DFT results

Crystal  Symmetry  Case  measured  Theory  Calculated band gap [eV]
MgCd2BiClI2  Pm  -  -  HSE06  0.7
GaAl2In2BAs6  Cm  -  -  r2SCANh+SOC  0.9
Mo2AlC  R-3m  -  -  LDA  0.0
HfFeIrAl  F-43m  -  -  HSE06  1.5
MoZn3  P4/mmm  in the TaZn3 lattice  -  r2SCAN+SOC  0.0
In3GaSe2S2  R3m  under 6 GPa pressure  -  Hartree-Fock  6.6
ordered W0.5Mo0.5  Cmme  -  -  r²SCAN  0.0
Au2AgSn  I-4m2  -  -  r²SCAN  0.0
BiSb3S4Te2  Pm  -  -  r2SCAN+D3(BJ)  0.8
MgLaY  Cmcm  -  -  HSE06  0.0
Ta4V3  P6/mmm  -  -  PBEsol  0.0
AlBN2  Pmc21  ε_biax = +1% in the (001) plane, all other strains zero  -  r²SCAN  4.7
ordered Mg0.75Cd0.25O  Pmm2  in the Mg3ZnO4 lattice  -  HSE06  2.6
HfO2  C2/m  in the TiO2 lattice  unstrained HfO2 (phase not stated): band gap = 5.8 eV  LDA  4.6
MgSr2Zn  Fm-3m  on the lattice of MgLa2Zn  -  WC  0.0
MnAu2Ga  Fm-3m  uniaxial strain ε = -1.2% along [110]  -  WC  0.0